Computed values

With DFT (r2SCAN), we obtain for a (110)-oriented film of SnNbTiHf (thickness of about 12 Å, with substitution of the outermost Sn by In) a density of states within about 0.2 eV of the Fermi energy of 0.983 states/eV per atom.
Calculations on the F_O defect (site 2 of 3) in BaO6Cl2 in Fdd2 (on 1 of 24 sublattice sites) with DFT (LDA) (remark: doubtful: it includes the strain energy of another functional's geometry) yield a ΔE_sub of -0.9 eV.
With mBEEF, we obtain for In4Cu2Au in C2/m (remark: doubtful: it includes the strain energy of another functional's geometry) a ΔE_f of -0.2 eV per atom.
With hybrid DFT (HSE06), we obtain for AlHf2 in P6_3/mmc a calculated energy band gap of 0.0 eV.
With PET-OMat-S (machine-learned potential), we obtain for the neutral Ga_Sb defect (site 3 of 4) in AlGa4InSb6 in Cm (36-site supercell, all Δμ = 0 relative to the elemental phases) a formation enthalpy of 1.1 eV.
Measurements on undoped Bi4Ge3O12 (eulytite, I-43d) find a band gap of 4.1 eV (298 K, approximate). With DFT (r2SCAN), we obtain for the Na_Bi defect in Bi4Ge3O12 in I-43d (on 1 of 8 sublattice sites) a calculated largest energy gap near the Fermi level of 3.009 eV and a calculated ε(lowest unoccupied) − ε(highest occupied) of 0.999 eV.
With DFT (r2SCAN), we obtain for the (010) surface of In3GaPAs3 in Cm (8.4 Å film) an ionisation energy of 5.3 eV.
With r²SCAN+SOC, we obtain for OsBa2H6 in Fm-3m a calculated largest energy gap near the Fermi level of 2.000 eV and a calculated ε(lowest unoccupied) − ε(highest occupied) of 2.000 eV.